We ran r2SCAN ΔSCF on the beryllium–phosphorus complex (Be_Ga–P_N) in gallium(III) nitride (charge -1, atom: P with 1 Be at 2.08 Å and 3 Ga at 2.20 to 2.21 Å, part of the defect) (remark: such values missed their lab check, which had only other elements) and found that its P 2p binding energy minus that of phosphorus substituting for gallium in charge state +2 is -6.97 eV, its initial-state P 2p binding-energy shift with respect to the P_Ga defect with charge +2 is -6.55 eV and its final-state relaxation contribution to the P 2p BE shift (reference: P on the Ga sublattice at charge +2) is -0.42 eV. We ran r2SCAN ΔSCF on N on P's site next to a vacancy of P in zinc-blende InP (F-43m) (charge +3, atom: P with 4 In at 2.53 to 2.61 Å, 4.1 Å from the defect) (remark: such values missed their lab check, which had only other elements; one k-point can split like atoms by about 0.3 eV) and found that its ΔBE(P 2p) vs. defect-free bulk is 0.81 eV, its initial-state P 2p binding-energy shift with respect to the pristine crystal is 0.86 eV and its screening contribution to the P 2p binding-energy shift with respect to the pristine crystal is -0.05 eV. When substitutional zinc on the gallium site (Zn_Ga) in gallium(III) phosphide (charge -1, atom: P with 3 Ga at 2.34 Å and 1 Zn at 2.35 Å, 2.3 Å from the defect) is calculated with r2SCAN ΔSCF (remark: such values missed their lab check, which had only other elements; one k-point can split like atoms by about 0.3 eV), the ΔBE(P 2p) vs. defect-free bulk is -0.61 eV, the initial-state P 2p binding-energy shift with respect to the pristine crystal is -0.65 eV and the screening contribution to the P 2p binding-energy shift with respect to the pristine crystal is 0.04 eV.